Simulation summary

We ran r2SCAN+U on CaZnVF6 (P-31c, No. 163) and found that its electron effective mass m_n* (density of states) is 0.36 m0, its conduction-band effective DOS at 300 K is 5.5e+18 per cm³, its energy separation to the next conduction band of the same spin is 1.27 eV, its energy distance to the bottom of the conduction band of opposite spin is 0.18 eV, its valence band DOS mass is 40 m0 and its N_v at 300 K is 6.4e+21 per cm³.